Calculated properties

## BaCaZr2O6 (space group Imm2, #44)
DFT-r2SCAN results
mean atoms-in-molecules (AIM) basin volume for Ba: 21.5 Å^3
mean atoms-in-molecules (AIM) basin volume for Ca: 12.8 Å^3
mean atoms-in-molecules (AIM) basin volume for Zr: 10.0 Å^3
mean atoms-in-molecules (AIM) basin volume for O: 14.2 Å^3

## TlPHSe3 (space group C2/m, #12)
r2SCAN+rVV10 results
mean atoms-in-molecules (AIM) basin volume for Tl: 31.5 Å^3
mean atoms-in-molecules (AIM) basin volume for P: 14.8 Å^3
mean atoms-in-molecules (AIM) basin volume for H: 4.9 Å^3
mean atoms-in-molecules (AIM) basin volume for Se: 31.6 Å^3

## Ba2Pd3AuBi4 (space group P-4m2)
r2SCAN+rVV10 results
mean atoms-in-molecules (AIM) basin volume for Ba: 27.3 Å^3
mean atoms-in-molecules (AIM) basin volume for Pd: 23.6 Å^3
mean atoms-in-molecules (AIM) basin volume for Au: 26.1 Å^3
mean atoms-in-molecules (AIM) basin volume for Bi: 28.5 Å^3

## La2Ni4AlP3 (space group P-4m2, #115)
DFT-r2SCAN results
mean atoms-in-molecules (AIM) basin volume for La: 19.3 Å^3
mean atoms-in-molecules (AIM) basin volume for Ni: 14.0 Å^3
mean atoms-in-molecules (AIM) basin volume for Al: 7.9 Å^3
mean atoms-in-molecules (AIM) basin volume for P: 17.9 Å^3

## Sc2CoNiGa (space group Imm2, #44)
DFT-r2SCAN results
mean atoms-in-molecules (AIM) basin volume for Sc: 11.3 Å^3
mean atoms-in-molecules (AIM) basin volume for Co: 18.7 Å^3
mean atoms-in-molecules (AIM) basin volume for Ni: 18.2 Å^3
mean atoms-in-molecules (AIM) basin volume for Ga: 18.6 Å^3

## Y3Pd2Ge4 (space group C2/m, #12)
DFT-r2SCAN results
mean atoms-in-molecules (AIM) basin volume for Y: 15.9 Å^3
mean atoms-in-molecules (AIM) basin volume for Pd: 23.4 Å^3
mean atoms-in-molecules (AIM) basin volume for Ge: 22.8 Å^3

## melilite-type Eu2P3N7
DFT-r2SCAN results
mean atoms-in-molecules (AIM) basin volume for Eu: 15.3 Å^3
mean atoms-in-molecules (AIM) basin volume for P: 3.5 Å^3
mean atoms-in-molecules (AIM) basin volume for N: 14.4 Å^3

## Ba8RhPd2In (space group P2/m, #10)
DFT-r2SCAN results
mean atoms-in-molecules (AIM) basin volume for Ba: 42.6 Å^3
mean atoms-in-molecules (AIM) basin volume for Rh: 45.8 Å^3
mean atoms-in-molecules (AIM) basin volume for Pd: 50.8 Å^3
mean atoms-in-molecules (AIM) basin volume for In: 77.3 Å^3